HSE06 predicts that Sc5GeS5(0 1 0) in C2/m, No. 12 (7.8 Å slab) has a workfunction of 3.5 eV.

r2SCAN gives CoHf2Si2(0 1 0) in C2/m, No. 12 (3.8 Å slab) a workfunction of 4.4 eV.

HSEsol+SOC gives Ir2Sc3Mg(1 1 0) in P4/mmm, No. 123 (6.6 Å slab) a workfunction of 3.8 eV.

r2SCAN predicts that PtTa5(0 1 0) in Cmmm, No. 65 (13.5 Å slab) has a workfunction of 4.6 eV.

HSE06 gives Ni2Pt4Co3(0 0 1) in C2/m, No. 12 (15.0 Å slab) a workfunction of 4.2 eV.

LDA predicts that the (311) surface of Mg2Si in Fm-3m (5.7 Å film) has a workfunction of 4.5 eV.

PBEsol predicts that Ag3Zr4(1 0 0) in I4/mmm, No. 139 (6.7 Å slab) has a workfunction of 3.6 eV.

HSE06 gives a (110) film of ZrPd2In (about 9 Å thick) a workfunction of 3.9 eV.